DFT results

We ran LDA on cubic barium titanate (space group Pm-3m) and found that its electron effective mass is 0.54 mₑ. As measured, BaTiO3 (P4mm) has an electron mass of 6.5 m_e (n-type).
We ran PBEsol on BaSr2Ti2SnO9 (space group P3m1) and found that its electron effective mass is 1.07 mₑ.
When ordered Ge1.5Sn0.5SiN4 (space group Pm) is calculated with r²SCAN, the electron effective mass is 0.31 mₑ.
When Al5SbP2As2 (space group P1) is calculated with r²SCAN (remark: doubtful), the electron effective mass is 0.33 mₑ.
We ran LAK on a freestanding sheet of SnSSe (space group P3m1) (number of layers: 1) and found that its electron effective mass is 0.36 mₑ.
When a freestanding sheet of ordered W0.5Mo0.5S0.5Se1.5 (space group Cm) (number of layers: 1) is calculated with optB88-vdW, the electron effective mass is 0.46 mₑ.
We ran r²SCAN+rVV10 on ordered MgSi0.5Ge0.5O3 (space group R3) and found that its electron effective mass is 0.43 mₑ.
When β-tin nitride is calculated with r²SCAN, the electron effective mass is 0.11 mₑ.
We ran r²SCAN on HfSiC2 (space group R3m) (remark: doubtful) and found that its electron effective mass is 0.62 mₑ.
We ran PBEsol on Cu4Zn2ZrGeS8 (space group Amm2) and found that its electron effective mass is 0.17 mₑ.
We ran PBEsol on Mg6AsP2Br3 (space group R32) and found that its electron effective mass is 0.22 mₑ.
When ordered Mo0.25W0.75Se0.5Te1.5 (space group Pmm2) is calculated with rev-vdW-DF2, the electron effective mass is 0.53 mₑ.
When ordered In0.5Ga0.5S (space group P63mc) is calculated with LDA, the electron effective mass is 0.15 mₑ.
We ran PBE on Tl3NSe2S (space group Cm) (remark: doubtful: the gap is so narrow that the bands may be inverted) and found that its electron effective mass is 0.47 mₑ.
We ran rSCAN on In2AlPAs2 (space group Cm) and found that its electron effective mass is 0.07 mₑ.
We ran PBEsol+U on ordered Ba0.5Sr0.5HfO3 (space group Cmmm) and found that its electron effective mass is 0.48 mₑ.
We ran PBE on Tl3NbSe4 (space group I-43m) and found that its electron effective mass is 1.23 mₑ.
When CdBi2O6 (space group Pmn21) is calculated with SCAN (remark: doubtful: the gap is so narrow that the bands may be inverted), the electron effective mass is 0.39 mₑ.
We ran mBJ on Al3GaAs4 (space group P-43m) and found that its electron effective mass is 0.19 mₑ.
We ran optB88-vdW on GaScIn2O6 (space group R3) and found that its electron effective mass is 0.27 mₑ.
We ran LDA on ordered LaGa0.5Al0.5O3 (space group R-3) and found that its electron effective mass is 1.23 mₑ.
We ran TPSS on cubic LaAlO3 (space group Pm-3m) and found that its electron effective mass is 0.50 mₑ.
When Cd3Br4Cl2 (space group P-1) is calculated with LDA (VWN), the electron effective mass is 0.27 mₑ.
When Cd6Se3TeS2 (space group Cm) is calculated with PBEsol, the electron effective mass is 0.06 mₑ.